* Si₂N₂O/Si(001) interface, Si dangling bond (backed by three Si, a centre of the Pb family) near the interface, 0.8 Å into the Si from interface 1, total charge +1, reaction: among the atoms of Si-H + H in a bond of the channel, a step that breaks Si-H and forms Si-Si and H-H: DFT-r2SCAN (remark: one path at one site in one model; a more direct path may be much lower; the same calculation in HSE06 missed its lab check) TS energy vs. isolated DB⁰ + H₂(g) + h⁺ at the Si VBM 0.96 eV